Simulation summary

At the DFT-r2SCAN level, a (001)-oriented surface of Sr₂PtHfO₆ (P2₁/c) (terminated by Sr₂O₂ over 2 O, from the bulk band edges) shows an ionization energy of 3.3 eV. According to r²SCAN+rVV10, a (101)-oriented surface of C₆H₆CdN₁₀O₂S (P1̄) (terminated by NS over N, from the bulk band edges) has an ionization energy of 6.3 eV. At the DFT-HSE06 level, a (110)-oriented surface of LaScF₆ (Fm3̄m) (terminated by 2 F over LaScF₂, from the bulk band edges) shows an ionization energy of 12.4 eV. At the r²SCAN+U level, the (011) surface of LaCrO4 (P21/c) (ending in O over O and LaCr, from the bulk band edges) shows an ionization energy of 5.4 eV. According to DFT-HSE06, a (101)-oriented surface of Ca₅SnTe₆ (C2/m) (terminated by Ca₂Te₂ (out of Ca₅SnTe₆) over Ca₅SnTe₆, from the bulk band edges) has an ionization energy of 4.6 eV. According to DFT-r2SCAN, a (100)-oriented surface of MgTiIrAl (F4̄3m) (terminated by half a layer of TiAl over MgIr, from the bulk band edges) has an ionization energy of 3.5 eV. According to DFT-HSE06, a (110)-oriented surface of Mg₂SnGeN₄ (Pmn2₁) (terminated by GeN over MgN, from the bulk band edges) has an ionization energy of 6.0 eV. According to r²SCAN+rVV10, a (100)-oriented surface of KBiP₂S₇ (P2₁/c) (terminated by S over S and BiS, from the bulk band edges) has an ionization energy of 6.7 eV. According to DFT-HSE06, a (101)-oriented surface of In₂GeTe (I4̄2d) (terminated by half a layer of Te over In, from the bulk band edges) has an ionization energy of 5.3 eV. According to r²SCAN+rVV10, a (110)-oriented surface of C₈H₁₄N₂O₉Sr (C2/c) (terminated by half a layer of O over HN, from the bulk band edges) has an ionization energy of 6.7 eV. At the DFT-HSE06 level, the (010) surface of Na2Cu2Si4O11 (P-1) (ending in Na over O and Si, from the bulk band edges) shows an ionization energy of 6.3 eV. According to DFT-HSE06, the (100) surface of SmBO3 (P-1) (ending in O over O and Sm, from the bulk band edges) (remark: 4f levels left out) has an ionization energy of 7.1 eV. According to DFT-HSE06, a (101)-oriented surface of PuOF (P4/nmm) (terminated by OF over Pu, from the bulk band edges) has an ionization energy of 4.3 eV. At the DFT-HSE06 level, the (101) surface of LaMnN2 (Pmmn) (ending in La over MnN, from the bulk band edges) (remark: The ionisation energy lies outside the usual range, so it may be wrong) shows an ionization energy of 2.1 eV. At the DFT-r2SCAN level, the (111) surface of CuIrF6 (P-1) (ending in half a plane of F over 2 F and CuIr, from the bulk band edges) shows an ionization energy of 7.4 eV. According to r²SCAN+U, a (101̄1)-oriented surface of 6H-Ba₃NiRu₂O₉ (terminated by BaO over half a layer of Ni and BaO, from the bulk band edges) has an ionization energy of 3.8 eV. At the r²SCAN+rVV10 level, the (001) surface of SbSe2 (C2/m) (ending in Se over Sb, from the bulk band edges) shows an ionization energy of 4.9 eV. According to DFT-HSE06, a (001)-oriented surface of BaCu₂Te₂ (Pnma) (terminated by Ba over Te, from the bulk band edges) has an ionization energy of 3.4 eV. At the DFT-HSE06 level, the (100) surface of SrGeO3 (Pm-3m) (ending in SrO over GeO2, from the bulk band edges) shows an ionization energy of 4.3 eV. At the r²SCAN+U level, a (110)-oriented surface of BaMo(PO₄)₂ (P1̄) (terminated by O over O, from the bulk band edges) shows an ionization energy of 6.7 eV. At the DFT-r2SCAN level, a (001)-oriented surface of RuSi₂ (Cmce) (terminated by half a layer of Si over 2 Ru, from the bulk band edges) shows an ionization energy of 4.3 eV. According to DFT-r2SCAN, the (100) surface of Sr2ZnAsN (P21/m) (ending in SrN over Sr, from the bulk band edges) has an ionization energy of 2.2 eV. At the DFT-HSE06 level, a (001)-oriented surface of scheelite-type RbReO₄ (terminated by 2 O over RbRe, from the bulk band edges) shows an ionization energy of 8.7 eV. At the DFT-HSE06 level, the (100) surface of MnSn4Te5 (I4) (ending in Te over Sn, from the bulk band edges) shows an ionization energy of 4.2 eV.